Computed values

InScO₂Se (P2/m, monoclinic) (at 10 GPa) was studied in DFT-PBEsol, where its lattice constant a equals 4.063 Å, its lattice constant b equals 3.319 Å, its lattice constant c equals 5.900 Å, its density equals 5.950 g/cm³ and its mean distance to the nearest neighbour equals 2.127 Å.